Computed values

[r²SCAN with HSE06 band edges] Hf5Si3 contact to silicon(111), with segregated Zn (remark: this method failed its lab check): electron injection barrier = 0.38 eV, hole injection barrier = 0.74 eV
[HSE06] interfacial antimony impurity on silicon lattice sites, epitaxial CoSi2(111) on Si(111), type B, 2D concentration of 1.95×10¹⁴ atoms per cm² (remark: a lone dopant may differ; an idealized interface; the same calculation in r2SCAN failed its lab check): n-type Schottky barrier height = 0.32 eV, hole barrier height = 0.84 eV
[r²SCAN with HSE06 band edges] VRh3 contact to indium phosphide (001) (remark: this method failed its lab check): electron injection barrier = 0.49 eV, hole injection barrier = 0.84 eV
[r²SCAN+rVV10 with HSE06 band edges] Pm-3m Ca3SnO(100) covered by Fm-3m titanium nitride (100) (remark: this method failed a lab check: a barrier's change between two metals on one substrate): electron injection barrier = 0.62 eV, hole injection barrier = -0.38 eV
[r²SCAN with HSE06 band edges] TiTe on H-terminated diamond(110) (remark: this method failed its lab check): electron injection barrier = 4.92 eV, hole injection barrier = 0.37 eV
[HSE06] H as an interstitial at the interface of NiSi0.5Ge0.5(10-1) on Si0.5Ge0.5(111), 1.88×10¹⁴ per cm² (remark: an idealized interface; the same calculation in r2SCAN failed its lab check): n-type Schottky barrier height = 0.72 eV, hole barrier height = 0.20 eV
[r²SCAN+rVV10 with HSE06 band edges] P63/mmc Ti2AlN(0001) on P212121 KAs(010) (remark: this method failed a lab check: a barrier's change between two metals on one substrate): electron injection barrier = 1.05 eV, hole injection barrier = 0.29 eV
[r²SCAN+rVV10 with HSE06 band edges] R-3 CaPdF6(01-12) covered by P42/mnm molybdenum dioxide (101) (remark: this method failed a lab check: a barrier's change between two metals on one substrate): electron injection barrier = 1.22 eV, hole injection barrier = 3.22 eV